Q: What does r2SCAN on HSE06 geometries give for the point defect O(i) in alpha-quartz SiO2 [#154] (charge -1, spin 1/2, about C1 symmetry, nucleus: O with 2 Si at 1.69 to 1.80 Å, part of the defect, 1.98 Å from the atom with the most spin) (remark: in a test radical the isotropic part was over 25% off the all-electron value)?
A: The a_iso(¹⁷O) is -46.3 MHz and the ¹⁷O anisotropic HFCC A_aniso (A∥ = A_iso + 2A_aniso) is -80.5 MHz.

Q: What does ωB97M-V/SMD//B3LYP-D4 give for the aqueous oxidation of the Si-H bond of Si(SiH3)3-H (a cluster model of silicon) by H2O2 with HCl (3 more explicit waters, c(etchant) = 1 mol/L, etchant preassembled, oxidation in one step) (remark: this method missed its lab check)?
A: The reactant-complex free energy at 25 °C, referenced to the free reactants is 28.8 kJ mol⁻¹ and the Gibbs free energy change from the separated reactants to the product complex at 25 °C is -390.6 kJ mol⁻¹.

Task: estimate the r2SCAN+rVV10 result for polar orthorhombic (Pca21) ZrO2 with Y on 6.25% of the cation sites and Ta on 6.25% of the cation sites ((001) film at +2% biaxial strain, one quasi-random Zr28Y2Ta2O64 cell, uniform polarization reversal with the polar and spacer layers swapping roles) (remark: this method missed its lab check; the path passes a structure below both polar states; real films switch at far lower fields).
Answer: Ec,int from the path's maximum slope, forward direction 20.4 MV/cm and homogeneous-switching coercive field from the path's steepest slope, backward 25.3 MV/cm

Task: estimate the rev-vdW-DF2 result for the surface reaction CH3CH2C(O)CCHCHCH* + O* ⟶ CH3CH2C(O)CCHCHC* + OH* on the Co(0001) slab (remark: not checked against measurements).
Answer: ΔE_rxn (species adsorbed separately) 0.21 eV

Q: What does RPBE on rescaled r2SCAN geometries give for a suspended (110)-oriented film, 0.76 nm in thickness, of NiSi2 [#225] (thickness of 4 atomic planes) (remark: this method missed its lab check on elements' work functions)?
A: The Φ is 4.53 eV.

Q: What does HSE06 + a hydrogenic model with r2SCAN's band mass give for the point defect As(i) in rhombohedral Sb2Te3 [#166] (remark: an unsure finite-size correction; a lower state may be missing; spin-orbit coupling matters here, and is left out; this method missed its lab check)?
A: The (0/−) level relative to the valence band maximum is 0.00 eV and the (0/−) level's depth below the conduction band minimum is 0.43 eV.

Q: What does RPBE ΔSCF on r2SCAN+rVV10 geometries give for a surface Ru atom (bonded to O and 9 Ru, and to 2 O of the adsorbate; 1.0 Å below the adsorbate-free surface's top heavy atom) beside reacted RuO4 (split into O2Ru (on Ru) and 2 × O (on Ru)) on O-precovered Ru(0001) (0.25 ML, hcp sites, 2×2) (adsorbed at an areal density of 0.99/nm²) (remark: its lab check passed, but had no case like this; other products may be lower)?
A: The Fermi-referenced Ru 3d5/2 XPS binding energy calibrated to a single measured peak is 280.56 eV and the Ru 3d5/2 chemical shift referenced to the substrate's own Ru 3d5/2 line is 0.56 eV.

Q: What does DFT-PBEsol give for Pca2₁ Hf0.5Zr0.5O2 with 6.25% Mg on cation sites, compensated by vacancies on 3.12% of O sites (ε_biax = 0%, (111) film, one Hf15Zr15Mg2O62 SQS, monodomain, axes: 1 long, 3 along P (P = 0 in fluorite)) (remark: not checked against measurements)?
A: The C11 is 338 GPa, the C22 is 367 GPa, the C33 is 375 GPa, the C23 is 127 GPa, the C13 is 108 GPa and the C12 is 136 GPa.

Task: estimate the HISS result for V(O)–F(O) in baddeleyite-type HfO2 (first O site 4-coordinate by Hf, mean 2.20 Å, second O site 3-coordinate by Hf, mean 2.08 Å, spin-only moments 1 μB (charge +2) and 0 μB (charge +1), charge +2 in a higher-lying local minimum) (remark: the pair isn't bound at some charges; the host also self-traps holes; such values missed their lab check).
Answer: luminescence band width at 0 K for capture of a hole by the defect with charge +1 0.50 eV

Task: estimate the r2SCAN+rVV10 result for a full inhibitor layer of bis(dimethylamino)dimethylsilane (bound by SiMe2(NMe2)2 + H* → SiC4H12N* + C2H7N) on Cu2O(100) with 5.6 bridging OH per nm² (a model of copper's native oxide) (1.43 nm² cell, 1.4 molecules per nm²).
Answer: average length of the Si–O bonds anchoring the molecules to the surface 1.64 Å, mean Bader (QTAIM) charge of a molecule's largest adsorbed fragment 0.84 e and μ_cell(inhibited) − μ_cell(uninhibited), positive for the positive end outward 0.35 e Å

Q: What does ωB97M-V without VV10//ωB97X-D3(BJ) give for gaseous NiCpF (name: (cyclopentadienyl)fluoronickel) (remark: not checked against measurements)?
A: The static isotropic electronic polarizability α_iso is 10.9 Å³.

Task: estimate the transition-state theory on ωB97M-V//r2SCAN+rVV10 result for the reaction F* + BuSH → SBu* + HF (BuSH = butanethiol) on amorphous Si3N4 functionalized with fluorine at 4.3 atoms/nm² and NH at 4.3 groups/nm² (in-plane cell area 1.16 nm², pressure of the gas 10 Pa) (remark: r2SCAN+rVV10 missed its lab check on sticking probabilities; its edge-sharing tetrahedra may be unusually reactive; one patch of a glass that a learned potential made; the slab has a lower form).
Answer: log10 of the net rate per site in s⁻¹ at 150 °C, ignoring competing reactions -16.4, log10 of the net rate per site in s⁻¹ at 250 °C, ignoring competing reactions -13.5, log10 of the net rate per site in s⁻¹ at 350 °C, ignoring competing reactions -11.6 and log10 of the net rate per site in s⁻¹ at 450 °C, ignoring competing reactions -10.1